Simulation summary

[r²SCAN+rVV10] Bi2Te (P-3m1, no. 164): volume = 35.0 A^3/atom
[r2SCAN] MgSi(BO3)2 (R-3, no. 148): heat of formation = -2.78 eV per atom